Simulation summary

Compound; Case; Functional; Remark; Result
InGaZnO4 with an amorphous structure; "O atom (of a hydroxyl; neighbours Ga at 1.87 Å (which has 5 O), In at 2.09 Å (6 O); H at 0.995 Å; 1.0 Å from the defect) at an O vacancy holding two H (charge +2; as one H on metal and a hydroxyl; the missing O was bonded to 2 In, 1 Ga and 1 Zn; nearest metals In at 2.0 Å, Zn at 2.1 Å, Ga at 2.3 Å, In at 2.8 Å and Zn at 3.2 Å)"; HSE06 ΔSCF on r2SCAN geometries; "a learned potential made the glass; without the cell's charged background, about 0.2 eV higher per unit of positive charge"; ΔEB(O 1s) with respect to the pristine-film O average 1.58 eV
dried amorphous SiO2, with strained, exposed Si and 1.4 free OH per nm²; O atom (bonded to C, and to Si of the surface) of intact adsorbed acetone, coverage 0.69 per nm²; HSE06 ΔSCF on r2SCAN+rVV10 geometries; "not checked against measurements; one small patch, and a learned potential made the glass; the surface is metastable, as it has a lower form; at best metastable, as a reacted form is lower; less sure, as electrons probably drifted into a level that the hole pulls down"; core-level O 1s binding-energy shift (relative to O bonded to C in gaseous acetone) 2.59 eV
HfO2(-111) (monoclinic, clean surface); "O atom (in C2H3O2; bonded to C, and to Hf of the surface; one of 2 alike) of reacted acetic acid (split into C2H3O2 (on Hf) and H (on O)), coverage 0.76 per nm²"; HSE06 ΔSCF on r2SCAN+rVV10 geometries; "not checked against measurements; other products may be lower"; O 1s CLS vs. C-bonded O in gas-phase AcOH -0.94 eV
amorphous oxide of In and Zn in the atomic ratio 1:1; "O atom (neighbours Zn at 1.97 Å (which has 3 O), In at 2.08 Å (5 O), In at 2.11 Å (5 O), Zn at 2.30 Å (5 O); 2.43 Å from the defect) at an O vacancy holding one H (charge +1; as H on metal; the missing O was bonded to 1 In and 3 Zn; nearest metals Zn at 1.9 Å, Zn at 2.0 Å, Zn at 2.1 Å, Zn at 2.7 Å and In at 3.0 Å)"; HSE06 ΔSCF on r2SCAN geometries; "not checked against measurements; a learned potential made the glass; includes a lasting rearrangement of the glass; without the cell's charged background, about 0.2 eV higher per unit of positive charge"; ΔEB(O 1s) with respect to the pristine-film O average 0.35 eV
amorphous In-Ga-Zn-O (In:Ga:Zn = 1:3:2); "O atom (neighbours Ga at 1.87 Å (which has 4 O), Ga at 1.89 Å (6 O), In at 2.11 Å (5 O); 2.99 Å from the defect) at an O vacancy holding one H (charge -1; as H on metal; the missing O was bonded to 2 Ga and 1 Zn; nearest metals Zn at 1.9 Å, Ga at 2.0 Å, Ga at 2.7 Å, Ga at 3.2 Å and In at 3.4 Å)"; HSE06 ΔSCF on r2SCAN geometries; "not checked against measurements; a learned potential made the glass; metals trap two of the electrons, and in HSE06 such forms are almost never as stable as charge +1; without the cell's charged background, about 0.2 eV higher per unit of positive charge"; ΔEB(O 1s) with respect to the pristine-film O average -0.14 eV
HfO2/SiO2/Si(110); "O atom (bonded to 2 Si at 1.61 to 1.63 Å with an angle of 134°; 0.4 Å into the amorphous HfO2 from the SiO2/HfO2 interface nearest the channel's upper face) in a stack"; HSE06 ΔSCF; "atoms' shifts narrowly missed their lab check; one small model of the interface; includes this model's interface dipole"; O 1s core-level shift relative to the mean binding energy inside the amorphous SiO2 on the channel's top face 0.48 eV